First-principles data

AuZn(100) (Pm-3m) deposited on Cu2CdGeTe4(001) (I-42m) by r2SCAN+rVV10 (remark: this method failed a lab check: work of separation) → work of separation 1.14 J/m²
Na2HgO2(001) (I4/mmm) deposited on HfZrO4(001) (P-1) [baddeleyite (001)] by r2SCAN+rVV10 → work of separation 0.877 J/m², shortest distance across 1.97 Å, interface dipole -2.75 eV
SnF3(111) (Fm-3m) deposited on MoTe2(0001) (P6_3/mmc) by r2SCAN+rVV10 → work of separation 0.180 J/m², shortest distance across 3.42 Å, interface dipole 0.263 eV
Pm-3m HoHg(111) on Fm-3m Cu(111) by r2SCAN+rVV10 → work of separation 2.65 J/m², shortest distance across 2.62 Å, contact potential -0.815 eV
Nb2O5(100) (C2/c) deposited on LiBr(110) (Fm-3m) by r2SCAN+rVV10 → work of separation 0.462 J/m², shortest distance across 1.98 Å, interface dipole -0.412 eV
P63/mmc YSF(10-10) on P4mm BaTiO3(100), fit 2 by r2SCAN+rVV10 → work of separation 0.593 J/m², shortest distance across 2.18 Å, interface dipole 0.130 eV
P63/mmc YSF(0001) on Pnma Ca3AsN(110) by r2SCAN+rVV10 → work of separation 1.41 J/m², shortest distance across 2.14 Å, interface dipole 2.15 eV
Fm-3m NbN(100) on Fm-3m BaS(100) by r2SCAN+rVV10 (remark: this method failed a lab check: work of separation) → work of separation 0.853 J/m²
GdInO3(10-10) (P6_3cm) deposited on AlP(100) (F-43m) by r2SCAN+rVV10 → work of separation 1.59 J/m², shortest distance across 1.71 Å, interface dipole -1.67 eV
Cmc21 WP2(010) on P63/mmc InSe(0001) by r2SCAN+rVV10 (remark: this method failed a lab check: work of separation) → work of separation 0.268 J/m²
MgTi2O5(001) (Cmcm) deposited on SrTiO3(100) (Pm-3m) by r2SCAN+rVV10 → work of separation 1.19 J/m², shortest distance across 1.95 Å, interface dipole -1.39 eV
Pm-3m SrZrO3(100) on P4/nmm SnO(001) by r2SCAN+rVV10 → work of separation 0.414 J/m², shortest distance across 3.37 Å, interface dipole -0.206 eV
LiNbO3(11−20) (lithium niobate type)/Ga(010) interface by r2SCAN+rVV10 (remark: this method failed a lab check: a work of adhesion's change between two substrates) → work of separation 0.770 J/m², work of adhesion (at most twice the metal's surface energy) 0.774 J/m², contact angle 114 degrees
R3m GeTe(11-20) on F-43m NbFeSb(110) by r2SCAN+rVV10 → work of separation 2.21 J/m², shortest distance across 2.46 Å, interface dipole 0.532 eV
Fm-3m TaN(100) on I4/mcm Ta2Si(101), fit 2 by r2SCAN+rVV10 → work of separation 3.49 J/m², shortest distance across 2.16 Å, contact potential -0.883 eV
BeSe(110) (F-43m) deposited on Ba2ZnAs2(110) (Ibam) by r2SCAN+rVV10 → work of separation 0.335 J/m², shortest distance across 2.16 Å, interface dipole 1.25 eV
AgBr(100) (Fm-3m) deposited on LiO(10-12) (P6_3/mmc) by r2SCAN+rVV10 → work of separation 0.720 J/m², shortest distance across 2.29 Å, interface dipole 0.422 eV
Ge2As2Te5(0001) (P-3m1) deposited on CdS(111)A (F-43m) by r2SCAN+rVV10 → work of separation 0.397 J/m², shortest distance across 3.16 Å, interface dipole -0.496 eV
Im-3m W(110) on R-3m Bi4Se3(0001) by r2SCAN+rVV10 → work of separation 2.07 J/m², shortest distance across 2.51 Å, contact potential 0.113 eV
K3OI(100) (Pm-3m) deposited on SrTiO3(110) (Pm-3m), fit 3 by r2SCAN+rVV10 → work of separation 0.581 J/m², shortest distance across 2.32 Å, interface dipole -1.59 eV
ZrGe2(001) (Cmcm) deposited on B4C(010) (Cm) by r2SCAN+rVV10 (remark: this method failed a lab check: work of separation) → work of separation 2.85 J/m²
YNi2(110) (Fd-3m) deposited on Mo2C(010) (Pbcn) by r2SCAN+rVV10 → work of separation 4.13 J/m², shortest distance across 1.88 Å, contact potential -0.396 eV
Mg2Ge(111) (Fm-3m) deposited on Ge(111) (Fd-3m) by r2SCAN+rVV10 → work of separation 1.18 J/m², shortest distance across 2.64 Å, interface dipole -1.75 eV
TiIr3(100) (Pm-3m) deposited on BiO2(100) (C2/c) by r2SCAN+rVV10 (remark: this method failed a lab check: work of separation) → work of separation 4.98 J/m²